{"compound": "Ni2Mo2AgCu3", "space_group": "P4mm", "system": "on the lattice of Ti2Mo2AgCu3", "method": "LDA", "calculated E_g [eV]": 0.00}
{"compound": "Ca2NiAu3Ga4", "space_group": "P-4m2", "system": "+2.4% biaxial strain in the (100) plane", "method": "HSE06", "calculated E_g [eV]": 0.00}